Calculated properties

| Formula | Case | Theory | Remark | Result |
|---|---|---|---|---|
| slab model of the orthorhombic Pca21 ZrO2 (100) surface (free-standing, 6 cation layers) | polar axis c, with 1 HCl taken up on each face per 26 Å² cell | one-shot HSE06 on r2SCAN+rVV10 orbitals and geometries | not checked against measurements; the bare film is only metastable | adsorption energy per HCl relative to the bare film (negative if favorable) -1.350 eV |
| slab model of the orthorhombic Pca21 HfO2 (001) surface (free-standing, 4 cation layers) | polar axis c, 1×2 cell, with 1 × (O²⁻ added on the positive face and O²⁻ taken off on the negative face) per 52 Å² cell | LDA on r2SCAN+rVV10 geometries | not checked against measurements; it may have no barrier to the lower form; rough, as the bare film leaves this phase; only metastable | energy of the modified slab minus that of the bare slab, per pair of charges added to the faces 1.117 eV |
| free-standing (101) slab of tetragonal (P42/nmc) Hf0.5Zr0.5O2 with 5 cation layers | indexed on a 3.6 × 3.6 × 5.2 Å cell, Hf and Zr in alternate planes, with 4 HF taken up on each face per 45 Å² cell | PBEsol on r2SCAN+rVV10 geometries | not checked against measurements; the bare film is only metastable; it may have no barrier to the lower form; only metastable | adsorption energy per HF relative to the bare film (negative if favorable) -1.496 eV |